We ran DFT-PBEsol on MgRuAgSi (F-43m, #216) and found that its calculated band gap is 0.00 eV. When ordered Cd0.25Hg0.5Zn0.25Te (Pmm2, #25) is calculated with r2SCAN+rVV10+SOC, the calculated band gap is 0.17 eV. When ScNi5 (Cmmm, #65) is calculated with DFT-r2SCAN, the calculated band gap is 0.00 eV. We ran HSE03 on CaAg2SeTe (P3m1, #156) and found that its calculated band gap is 1.06 eV.